DFT results

Calculations on the gas-phase dissociation GeCl(OEt) → Ge(OEt) + Cl with r2SCAN-D4//ωB97X-D3(BJ) (remark: not checked against measurements) yield a bond strength (BDE, 0 K) of 4.33 eV.
Calculations on the gas-phase reaction Hf(CH3)2Cp2 + SiH3NHSiH3 → Hf(N(SiH3)2)(CH3)2Cp + CpH (second reactant: a molecular model of an imide bridge; surface modeled: silicon nitride) with ωB97X-D3(BJ) yield a r_Hf–N (new bond in product 1) of 2.06 Å, a Mayer bond index for the Hf-N bond formed in the first product of 0.87, a charge on Hf in the first product from Hirshfeld population analysis of 0.65 e, a r(H–C) for the bond formed in the second product of 1.11 Å and a Mayer bond order of the new H-C bond in the second product of 0.92.
With CCSD(T)//PBE0-D3(BJ), we obtain for the gas-phase reaction ReO3(OH) → ReO3 + OH (remark: not checked against measurements) a bond dissociation energy at 298 K (as an enthalpy) of 436.6 kJ mol⁻¹.
Calculations on a Zn atom (bonded to 4 O; 3.77 Å from the defect) at interstitial H (charge +1; as a hydroxyl; nearest metals Zn at 2.2 Å, Ga at 2.5 Å, Ga at 2.8 Å, Zn at 2.8 Å and In at 3.0 Å) in amorphous In-Ga-Zn oxide (In:Ga:Zn = 3:1:2) with HSE06 on r2SCAN geometries (remark: such values missed their lab check; a learned potential made the glass; the sign means little, as η is near 1) yield a C_Q (e²qQ/h) of ⁶⁷Zn of -18.6 MHz.
With PBEsol on r2SCAN+rVV10 geometries, we obtain for a vacuum-separated HfO2 (001) slab containing 6 cation planes and constructed from the antipolar orthorhombic structure (space group Pbca) (indexed on a 10.0 × 5.2 × 5.0 Å cell, with 2 × (O replaced by NH) on each face per 52 Å² cell) (remark: not checked against measurements) a specific surface energy (mean of both faces, relative to the crystal and free NH3 and H2O at 0 K) of 2.1 J/m^2, an energy with respect to the bulk monoclinic (P21/c) phase and isolated NH3 and H2O molecules at 0 K of 612.7 meV per cation, a parent-crystal ΔE vs. bulk monoclinic (P21/c) of 42.3 meV per cation and a reaction energy ΔE per replacement of O with NH on the pristine film, consuming NH3 and releasing H2O (negative if favourable) of 0.549 eV.
With harmonic transition-state theory on optB88-vdW//rev-vdW-DF2, we obtain for the reaction MoF2* + H* → MoF* + HF* on Mo(111) (remark: the same calculation in rev-vdW-DF2 missed its lab check on barriers) a log10 of the forward rate constant in site⁻¹ s⁻¹ at 200 °C and unit coverages of -4.7, a log10 of the forward rate constant in site⁻¹ s⁻¹ at 300 °C and unit coverages of -1.5, a log10 of the forward rate constant in site⁻¹ s⁻¹ at 400 °C and unit coverages of 0.8 and a common logarithm of the rate constant of the back reaction in s⁻¹ per site, at 300 °C and unit coverages of 12.9.
With r2SCAN+rVV10//rev-vdW-DF2, we obtain for CH3CH2I* dissociation to CH2CH2I* + H* on CH3/Ru(0001) with 5.9 CH3 species/nm² (1.02 nm² cell) (remark: the same calculation in rev-vdW-DF2 missed its lab check on clean surfaces' barriers; any barrier to entering the layer is left out; the saddle is mainly another motion than the bond's breaking; further bonds break past the saddle; the top lies below the separated reactants or products) a transition-state energy relative to the gas-phase reactant of -0.84 eV.
With r2SCAN+rVV10, we obtain for the 7-cation-layer rutile (P42/mnm) TiO2(001) slab in vacuum (bare) (remark: not checked against measurements) a bond length averaged over cation layer 1 as counted from each of the two surfaces of 1.825 Å, a bond length averaged over cation layer 2 as counted from each of the two surfaces of 1.951 Å, a bond length averaged over cation layer 3 as counted from each of the two surfaces of 1.924 Å and a bond length averaged over cation layer 4 as counted from each of the two surfaces of 1.938 Å.
With r2SCAN+rVV10, we obtain for Mg-Ta co-doped wurtzite AlN with 25% Mg and 12.5% Ta on the cation sites ((0001) film at +3% biaxial strain, one quasi-random Al30Mg12Ta6N48 cell, uniform polarization reversal through the layered hexagonal structure) an average displacement of the anions with respect to the cations of 0.945 Å and an effective charge per anion over the polarization reversal path of -3.13 e.
Calculations on SiHBr adsorbed on the Si-terminated (10-11) surface of hexagonal MoSi2 with rev-vdW-DF2 yield a Bader charge on the adsorbate (net) of -0.08 e, a work function shift on adsorption at 1 adsorbate per 1.07 nm² of 0.08 eV and a maximum harmonic vibrational wavenumber of the adsorbate of 2117 cm-1.
Calculations on gas-phase ligand exchange between WOCl4 and SiH2Cl2 to form WH(O)Cl3 and SiHCl3 with CCSD(T)//ωB97X-D3(BJ) (remark: not checked against measurements) yield a H(products) − H(reactants) at 298 K of -16.7 kJ mol⁻¹.
Calculations on the removal of one surface atom as SiF2(g) on initially clean Si(100)-p(2×2) with buckled dimers after adsorption of 1.7 F atoms per nm² (1.18 nm² cell) with RPBE//r2SCAN+rVV10 (remark: not checked against measurements; an upper bound) yield a lowest-energy removal cost among the sites examined, any ligands taken off the surface of 3.82 eV.
With PBEsol on rescaled r2SCAN geometries, we obtain for a free-standing 0.61 nm thick (001) film of TiAl (P4/mmm) (indices of the four-atom cell, 3 atomic layers, both faces Al-terminated, 300 K, current along [100]) (remark: not checked against measurements) a ballistic conductance per unit width for a Fermi level shift of -0.2 eV of 4.80 G₀/nm, a ballistic conductance per unit width for a Fermi level shift of -0.1 eV of 4.37 G₀/nm, a ballistic conductance per unit width for a Fermi level shift of +0.1 eV of 3.70 G₀/nm and a ballistic conductance per unit width for a Fermi level shift of +0.2 eV of 4.13 G₀/nm.
Calculations on an O atom (bonded to 1 In, 1 Ga and 2 Zn; to 1 Ga and 2 Zn without the defect; 2.50 Å from the defect) at interstitial H (charge -1; as H on metal; nearest metals Zn at 1.7 Å, Zn at 1.8 Å, Zn at 1.9 Å, In at 3.3 Å and In at 3.3 Å) in amorphous mixed oxide of indium, gallium and zinc in the atomic proportions 5:1:3 with r²SCAN (remark: not checked against measurements; a learned potential made the glass; usually not the lowest form at this charge; without the cell's charged background, about 0.2 eV higher per unit of positive charge; with the core hole its sign may differ) yield a ΔE_B(O 1s, initial state) with respect to the pristine-film O average of 0.22 eV and a ΔE_B(O 1s, initial state) with respect to the same site in the defect-free cell of -0.18 eV.
With r²SCAN, we obtain for a free-standing 3.08 nm thick (111) film of Rh (Fm-3m) (14 atomic layers, 300 K, current along [10-1]) (remark: not checked against measurements; magnetic here, unlike the bulk, perhaps spuriously; functionals differ widely on its moments) a ballistic conductance per unit width for a Fermi level shift of -0.2 eV of 75.9 G₀/nm, a ballistic conductance per unit width for a Fermi level shift of -0.1 eV of 74.1 G₀/nm, a ballistic conductance per unit width for a Fermi level shift of +0.1 eV of 73.4 G₀/nm and a ballistic conductance per unit width for a Fermi level shift of +0.2 eV of 73.2 G₀/nm.
Calculations on the reaction As (adatom) + Sb (top layer) → As (top layer) + Sb (adatom) (an adatom's exchange into the top layer) on clean GaSb (110) (1.58 nm² cell) with transition-state theory on r2SCAN+rVV10 (remark: not checked against measurements; a lower path may exist) yield a log10 k (k in s⁻¹) at 400 °C of 6.9, a log10 k (k in s⁻¹) at 550 °C of 7.9 and a log10 k (k in s⁻¹) at 700 °C of 8.6.